Simulation summary

A Ti-for-Ga substitution in zinc-blende gallium monoarsenide (No. 216) (charge -1, spin 1, about Td symmetry, nucleus: As with 3 Ga at 2.42 to 2.43 Å and 1 Ti at 2.54 Å, 2.54 Å from the atom with the most spin, mean of 4 alike) was studied in DD-PBE0 on HSE06 geometries, where its quadrupole coupling eQVzz/h of ⁷⁵As equals -114 MHz and its net spin on the atom (in its Voronoi cell) equals 0.020 electrons.